Calculated properties

We ran GGA-PBE on HfZr2SiO8 (space group I-4) and found that its theoretical minimum vertical band gap is 4.295 eV.

We ran GW (G0W0@PBE) on γ-CuBr (space group No. 216) ((111) biaxial strain, ε = +1%) and found that its theoretical minimum vertical band gap is 1.211 eV. In experiments on unstrained CuBr (zinc blende, F-43m), the band gap is 3.05 eV (298 K).

When W3MoO12 (space group No. 25) ((100) biaxial strain, ε = -0.75%) is calculated with HSE06@PBE, the theoretical minimum vertical band gap is 2.012 eV.

When GeBrI (space group No. 156) is calculated with DFT-LDA, the theoretical minimum vertical band gap is 1.974 eV.